Calculated properties

formula	space group	method	calculated smallest direct gap [eV]
ZrPtGe	F-43m, #216	PBE0@PBE	3.102